With r2SCAN meta-GGA, we obtain for Zn2MnBa2P2O2 [I4/mmm, no. 139] (with the lattice vectors of Ba2MnZn2As2O2) a lowest zone-center optical phonon frequency (negative if imaginary) of 60.19 cm-1. Calculations on Mo5Ta [Cmmm, no. 65] (ε_biax = +2% in the (001) plane) with EAM (force field) yield a lowest zone-center optical phonon frequency (negative if imaginary) of 135.9 cm-1. Calculations on AuIn4Sb5 [Imm2, no. 44] with r2SCAN meta-GGA yield a lowest zone-center optical phonon frequency (negative if imaginary) of 21.60 cm-1. Calculations on Te2As2S [R-3m, no. 166] with r2SCAN+D3(BJ) yield a lowest zone-center optical phonon frequency (negative if imaginary) of 47.66 cm-1. Calculations on Hg4MgS4Se [R3m, no. 160] with DFT (PBEsol) yield a lowest zone-center optical phonon frequency (negative if imaginary) of 19.01 cm-1. Calculations on Ti2ZnGe3 [Amm2] (+2% biaxial strain in the (100) plane, other dimensions held) with r2SCAN meta-GGA yield a lowest zone-center optical phonon frequency (negative if imaginary) of 79.59 cm-1. With HSE06 hybrid DFT, we obtain for CuNb2CS2 [P3m1, no. 156] a lowest zone-center optical phonon frequency (negative if imaginary) of 88.64 cm-1. With DFT (PBEsol), we obtain for V3TiC2 [P3m1, no. 156] a lowest zone-center optical phonon frequency (negative if imaginary) of -49.40 cm-1. Calculations on GaIn5P4As2 [P3m1, no. 156] with PET-MAD-S 1.6 (machine-learned potential) yield a lowest zone-center optical phonon frequency (negative if imaginary) of 31.26 cm-1, a mean phonon thermal conductivity κ_ph at a temperature of 300 K of 20.67 W/mK, a basal-plane (⊥ c) lattice thermal conductivity at room temperature of 21.34 W/mK, a lattice thermal conductivity parallel to c (300 K) of 19.33 W/mK and a lattice thermal conductivity (κ_xx + κ_yy + κ_zz)/3 at room temperature with one isotope per element of 20.75 W/mK. Calculations on Nb2ZnC [P63/mmc] with r2SCAN meta-GGA yield a lowest zone-center optical phonon frequency (negative if imaginary) of 68.66 cm-1. Calculations on ZnTi3 [Pm-3n, no. 223] with HISS yield a lowest zone-center optical phonon frequency (negative if imaginary) of 128.9 cm-1. With DFT-LDA, we obtain for MoTiTe4 [P-6m2, no. 187] a lowest zone-center optical phonon frequency (negative if imaginary) of 27.98 cm-1.